Formula, Space group, System, Theory, Remark, Result
tetragonal P4mm PbTiO3(001) ferroelectric capacitor with Rh(001) electrodes under short-circuit boundary conditions, -, "17 cation planes thick, ending in TiO2, fcc Rh strained to fit the film, abrupt single-domain model", RPBE on r2SCAN+rVV10 geometries, "the same calculation in HSE06 missed its lab check; carriers spilled into the film in r2SCAN+rVV10, so barriers and fields reflect a pinned band edge, not the interface", Schottky barrier for electrons Φ_Bn (P away from the contact) 0.54 eV; electron barrier Φ_e at the interface with positive bound polarization charge -0.34 eV; hole Schottky barrier height with polarization pointing away from the interface 1.19 eV; p-type Schottky barrier with polarisation pointing towards the interface 2.07 eV
antipolar orthorhombic (Pbca) Hf0.5Zr0.5O2 doped with 6.25 cat.% Ce, -, "ε_xx = ε_yy = -2% referred to the polar phase's (001) plane, this phase's own lowest-energy orientation, one SQS realization, Hf15Zr15Ce2O64", r2SCAN+rVV10, -, Bader charge of Ce (average) 2.41 e; Bader charge of Hf (average) 2.73 e; Bader charge of Zr (average) 2.69 e; Bader charge of O (average) -1.34 e
adsorbate layer of CO on TaSi2(10-12) with Si termination, -, cell cross-section 1.53 nm^2, optB88-vdW//rev-vdW-DF2, not checked against measurements; at best metastable in rev-vdW-DF2; lies above a mixture of thinner and denser layers in rev-vdW-DF2, "adsorption energy per adsorbate averaged over the adlayer, 11.8 per square nanometre, negative if bound -0.74 eV"
a free-standing (111) film of 5 cation layers cut from monoclinic (P21/c) ZrO2, -, with 1 H2O taken up on each face per 49 Å² cell, r2SCAN+rVV10, not checked against measurements, ⟨M–OH⟩ bond length for surface OH on 1 metal center 2.06 Å; average net charge from Bader analysis of surface OH coordinated to 1 metal center -0.66 e; ⟨d_M–OH⟩ for surface μ_2-OH 2.13 Å; average Bader charge of surface OH bonded to 2 cations -0.68 e
the first transition state in the aqueous cleavage of the Ge-H bond of Ge(OH)3-H by HF, -, "3 further explicit waters, etchant at 1 mol/L, associative path; at this point: Ge-F forms and 2 H transfers", B3LYP-D4/C-PCM, -, Ge(central)–H(leaving) bond length 1.518 Å; magnitude of the imaginary frequency ν‡ 133 cm^-1; length of the forming Ge–F bond 2.257 Å; entering group–reaction centre–leaving group angle 79 °
h-BN, P63/mmc, Se on N's site, HSE06, this method missed its lab check on levels, "PL FWHM (300 K, hole capture, initial charge 0) 0.58 eV"
Si, -, "substitutional cobalt impurity (Co_Si), charge -1, spin 1, about Cs symmetry, nucleus: Si with 4 Si at 2.34 to 2.36 Å, 5.93 Å from the atom with the most spin", DD-PBE0 on HSE06 geometries, the isotropic part lacks core polarization, ²⁹Si Fermi contact term -9.64 MHz; silicon-29 dipolar hyperfine coupling constant (A∥ − A_iso)/2 -1.25 MHz
amorphous In-Ga-Zn oxide (In:Ga:Zn = 2:1:1), -, "O atom (bonded to 2 In and 2 Zn; 3.34 Å from the defect) at an O vacancy holding one H (charge +1; as H on metal; the missing O was bonded to 3 In and 1 Zn; nearest metals Zn at 1.9 Å, In at 2.1 Å, In at 2.5 Å, In at 2.6 Å and Zn at 3.5 Å)", r²SCAN, "not checked against measurements; a learned potential made the glass; without the cell's charged background, about 0.2 eV higher per unit of positive charge; with the core hole its sign may differ", O 1s BE shift (initial state only) vs. mean O BE of the defect-free film -0.02 eV; initial-state oxygen 1s core-electron binding energy minus that of the same atom without the defect 0.14 eV
GaAl7N8, Cm, "Ni on Al's site, an ordered alloy, on the 2a site with 4 N neighbours at a mean 1.90 Å", r2SCAN with HSE06 band edges, a charge may not be stable; this method missed its lab check, highest stable charge state 2 e
gas-phase dissociative ionization e⁻ + Mo(EtCp)H2 → MoH2 + EtCp⁺ + 2 e⁻, -, -, r2SCAN-D4//ωB97X-D3(BJ), not checked against measurements; a ground state's spin is unsure, thermodynamic energy threshold E_thr at 0 K 10.96 eV
gaseous InCl2(SMe)⁻, -, "doublet, anion of: dichloro(methanethiolato)indium", ωB97X-D3(BJ), -, Hirshfeld charge of the indium atom 0.22 e; Hirshfeld charge q(Cl) per atom -0.42 e; Hirshfeld charge on the methanethiolato ligand -0.37 e; Hirshfeld atomic spin population of indium 0.69; unpaired spin population on each chlorine from Hirshfeld analysis 0.08; Hirshfeld spin population on the methanethiolato ligand 0.15
gaseous Mo(acac)⁻, -, "quintet, anion of: (acetylacetonato)molybdenum", ωB97X-D3(BJ), a ground state's spin is unsure, Mo–O distance (center to ligand) 1.995 Å; O-Mo-O bond angle 91 °
SiHOCH(CH2N(CH3)2)(CH3)* → dmap* + SiH* on Ni(111), -, dmap: 1-dimethylamino-2-propoxide, r2SCAN+rVV10//rev-vdW-DF2, the same calculation in rev-vdW-DF2 missed its lab check, activation barrier relative to the adsorbed reactant 0.87 eV
IrAl, Pm-3m, "free-standing 1.06 nm thick (110) film, 5 atomic layers, with 7.9 H atoms/nm² adsorbed in an ordered layer on the top face, 300 K, current along [1-10]", RPBE on rescaled r2SCAN geometries, not checked against measurements, ballistic conductance per width G/W at -0.2 eV relative to the Fermi level 6.95 G₀/nm; ballistic conductance per width G/W at -0.1 eV relative to the Fermi level 6.23 G₀/nm; ballistic conductance per width G/W at +0.1 eV relative to the Fermi level 5.31 G₀/nm; ballistic conductance per width G/W at +0.2 eV relative to the Fermi level 5.13 G₀/nm
a-SiO2 (4.1 OH/nm²), -, "reaction [C8H11O2Si]* + Ru(tmm)(CO)3 → [C8H11O2Si]Ru(tmm)(CO)2* + CO (Ru(tmm)(CO)3 = tricarbonyl(trimethylenemethane)ruthenium) at a full inhibitor layer of trimethoxy(phenyl)silane (bound by SiPh(OMe)3 + H* → SiC8H11O2* + CH4O; 2.1 per nm²), less one molecule per cell,, simulation cell cross-section 1.45 nm²", r2SCAN+rVV10, an unconfirmed saddle; one patch of a glass that a learned potential made; the reference layer relaxed to a lower form; the slab has a lower form, reacting Ru···O separation at the transition state 2.78 Å; reacting Ru···C separation at the transition state 2.79 Å
Pt(111) (clean surface), -, "reaction Hf(NMe2)4 → C8H23HfN4* + H* (by C-H scission; Hf(NMe2)4 = tetrakis(dimethylamido)hafnium) at a full inhibitor layer of 3-hexyne (bound by hexyne → C6H9* + ½ H2; 3.0 per nm²), less one molecule per cell,, 1.67 nm² slab cell, gas phase at 10 Pa", transition-state theory on rev-vdW-DF2//r2SCAN+rVV10, not checked against measurements; with estimated vibrations, "activation energy for reaction out of the adsorbed state from the Arrhenius equation at 250 °C 0.40 eV; decadic logarithm of the rate coefficient in s⁻¹ for reaction out of the adsorbed state at 250 °C 5.4; log k_b (base 10, backward reaction, s⁻¹) at 250 °C 8.1; log10 of the reactive sticking coefficient at 250 °C -6.2"
the reaction SiCl2* → SiCl* + Cl* on Ni/Si-terminated NiSi(010) (axes b < a < c), -, -, rev-vdW-DF2, this method missed its lab check; the surface itself rearranges, activation barrier relative to the adsorbed reactant 0.41 eV; E_TS − E(gas-phase reactant) -2.24 eV
bulk w-Al0.86Sc0.14N, -, "ordered alloy with zigzag chains of the rarer cation, stress-free", r2SCAN+rVV10, not checked against measurements, spontaneous polarization normal to (0001) (counted from the layered hexagonal structure) 123.4 μC/cm²
amorphous InGaZnO4 (cooled at 3 K/ps), -, -, r²SCAN, a learned potential made the glass, percentage of In atoms with coordination number 4 3 %; percentage of In atoms with coordination number 5 41 %; percentage of In atoms with coordination number 6 54 %; percentage of In atoms with coordination number 7 2 %
bulk GaAs (F-43m) in which C substitutes for 6.25% of the As (N_C = 1.4×10²¹ cm⁻³), -, "neutral dopants in a periodic supercell, undoped r2SCAN lattice parameters, without SOC", TASK on r2SCAN geometries, the same calculation in HSE06 missed its lab check, "calculated ΔE_g (undoped host, same hole density, jellium background) 0.013 eV; increase in the optical gap ΔE_g,opt (undoped host, equal hole density in jellium) 0.648 eV; Drude effective mass of the pure host with as many valence-band holes on a homogeneous negative background 0.429 m₀; unscreened plasma energy of the undoped host at the same hole concentration with a jellium background 2.10 eV"
the gas-phase dissociative electron attachment e⁻ + SnH(NMe2) → Sn(NMe2) + H⁻, -, -, ωB97M-V//ωB97X-D3(BJ), not checked against measurements, thermodynamic energy threshold E_thr at 0 K 1.96 eV
Al2Ti, Cmmm, "interstitial Ti, in an open site, not as a dumbbell, lowest such form found, with the a axis shorter than b", r2SCAN + dilute-defect thermodynamics with r2SCAN vibrations, not checked against measurements; uses lower magnetic states in which it wasn't relaxed, "base-10 logarithm of the equilibrium number of defects per lattice site at 400 °C in the stoichiometric compound -30.3; lg c_d at thermal equilibrium, 400 °C, +0.2 at.% Al off stoichiometry, c_d per lattice site -34.1; lg c_d at thermal equilibrium, 400 °C, +0.2 at.% Ti off stoichiometry, c_d per lattice site -26.4"
"TiO2:P,N (α-PbO2 structure, 1 P_Ti and 1 N_O per cell of 8 f.u.)", -, "lowest in energy of the arrangements tried, cell shape and volume relaxed, space group P1", r2SCAN+rVV10, not checked against measurements; the α-PbO2-type cell's phonons weren't tested, average Ti–ligand bond length 1.930 Å; effective co-ordination number of titanium 5.2; average P–ligand bond length 1.592 Å; effective co-ordination number of phosphorus 3.9
gaseous MoCpMe⁺, -, "quartet, cation of: (cyclopentadienyl)(methyl)molybdenum", ωB97X-D3(BJ), -, shortest central atom–ligand distance d(Mo–C) 2.071 Å; longest Mo–C distance from the central atom to a ligand 2.385 Å; ∠C–Mo–Cp 153 °
wurtzite GaN with Mg on 25% of the cation sites and W on 8.33% of the cation sites, -, "stress-free, one quasi-random Ga32Mg12W4N48 cell", HSE06, the same calculation in r2SCAN+rVV10 missed its lab check, high-frequency dielectric constant perpendicular to the c axis 5.25; ε_∞ parallel to c 5.42
Hf1 O4 Zr1, Pc, "antimony-on-hafnium substitution (Sb_Hf), polar orthorhombic phase, Hf and Zr in alternate (001) planes, charge -1, atom: O with 2 Zr at 2.12 to 2.16 Å, 1 Hf at 2.20 Å and 1 Sb at 2.32 Å, 2.3 Å from the defect", r2SCAN ΔSCF, such values missed their lab check, O 1s XPS chemical shift vs. the equivalent site in the defect-free crystal -0.54 eV; O 1s XPS chemical shift vs. the mean of all oxygen sites in the defect-free crystal -0.33 eV; initial-state contribution to the O 1s core-level shift relative to the same site in the perfect crystal -0.30 eV; final-state contribution to the O 1s core-level shift relative to the same site in the perfect crystal -0.24 eV
gas-phase dissociative electron attachment e⁻ + Ni(EtCp)H → NiH⁻ + EtCp, -, -, B2GP-PLYP-D3(BJ)//ωB97X-D3(BJ), not checked against measurements; a ground state's spin is unsure, thermodynamic energy threshold E_thr at 0 K 2.71 eV
Ga2 O3, C2/m, "monoclinic β-gallia structure with a > c > b and β = 104°, tensile loading in the [001] direction, all other stresses zero", r²SCAN, on a k-mesh that may miss the band edges, calculated energy gap E_g at tensile strain ε = 7.8% 2.74 eV; calculated energy gap E_g at tensile strain ε = 8.1% 2.76 eV; calculated energy gap E_g at tensile strain ε = 8.4% 2.83 eV; calculated energy gap E_g at tensile strain ε = 8.8% 2.89 eV; calculated energy gap E_g at tensile strain ε = 10% 2.90 eV
adsorbate layer of NH3 on CoSi2(111) with Si termination, -, cell cross-section 1.12 nm^2, RPBE//rev-vdW-DF2, not checked against measurements; at best metastable in rev-vdW-DF2, "adsorption energy per adsorbate averaged over the adlayer, 5.4 per square nanometre, negative if bound 0.11 eV"
an extra Ir atom in amorphous HfO2, -, "charge +1, mean over cells", PBEsol on r2SCAN geometries, not checked against measurements; a learned potential made the glass; a lower path may be missing, migration barrier over 10 Å from the lowest-energy site 3.71 eV
CH3CH(CH2)CH3 transfer from adsorbed Al(CH3CH(CH2)CH3)2Br to the Al-terminated Al3Ti(110) surface to leave adsorbed Al(CH3CH(CH2)CH3)Br, -, -, harmonic transition-state theory on optB88-vdW//rev-vdW-DF2, "the same calculation in rev-vdW-DF2 missed its lab check on barriers; no saddle, as the path falls straight to the products", "log₁₀ of the forward rate constant k_f (s⁻¹) at 200 °C 13.0; log₁₀ of the forward rate constant k_f (s⁻¹) at 300 °C 13.1; log₁₀ of the forward rate constant k_f (s⁻¹) at 400 °C 13.1; log10(k_rev/s⁻¹) at 300 °C, per site at unit coverages 9.3; log10 of the reactive sticking probability at 300 °C 0.0"
single Rh atom on free-standing monolayer 1H-WS2 with one S of the top layer substituted by O, -, -, rev-vdW-DF2 on r2SCAN+rVV10 geometries, the same calculation in r2SCAN+rVV10 missed its lab check, "adsorption energy at the most stable site, relative to the isolated atom (positive = bound) 2.99 eV; E_TS − E_free atom for penetration through the sheet 1.79 eV; energy at the most stable site relative to an adatom on the pristine sheet 0.00 eV; energy at the through-sheet saddle point with respect to an adatom on the defect-free sheet 4.78 eV"